Within r²SCAN, MgRhPdSn in F-43m is found to have a ΔH_f of -0.62 eV/atom.
NH4AlBP2O8(OH) in P2_1/c was studied in r²SCAN, where its ΔH_f equals -1.98 eV/atom.
Within r²SCAN+rVV10, K2TlScCl6 in R3 is found to have a ΔH_f of -2.17 eV/atom.
Within r²SCAN, ZrPd5Au2 in Pbam is found to have a ΔH_f of -0.48 eV/atom.
BaSrPdO3 in Imm2 was studied in r²SCAN, where its ΔH_f equals -2.22 eV/atom.
CaPd5Ga2 in Immm was studied in r²SCAN, where its ΔH_f equals -0.66 eV/atom.
Within r²SCAN, SrAu3Si2 in C2/m is found to have a ΔH_f of -0.43 eV/atom.
Cs3Tl3PbCl8 in R-3m was studied in r²SCAN+rVV10, where its ΔH_f equals -1.67 eV/atom.